First-principles data

| Formula | Symmetry | System | Functional | Remark | Result |
|---|---|---|---|---|---|
| PrC3O6H3 | R3m | neutral O vacancy (2-fold site), 26-atom cell | HSE12s | doubtful | calculated widest gap near the Fermi level 3.604 eV |
| (001)-oriented SnNi₂Sb surface | Pmmn | 13.5 Å film | hybrid DFT (HSE06) | doubtful | work function 4.38 eV |